Simulation summary

formula & case & method & remark & formation energy of the added H (relative to H2 at 0 K, uncorrected) [eV] \\
\hline
short-circuited Ru(0001)/Hf$_{0.5}$Zr$_{0.5}$O$_{2}$(111)/Ru(0001) capacitor with a polar Pca2_1 film & 6 cation planes thick, ordered alloy, hcp Ru strained to fit the film, abrupt single-domain model, polarization counted from cubic fluorite, polarized from bottom to top, with one added H atom just above cation plane 5 from the bottom (by its place in the cubic fluorite), one per 45 Å², neutral cell & RPBE on r²SCAN+rVV10 geometries & not checked against measurements & 0.81 \\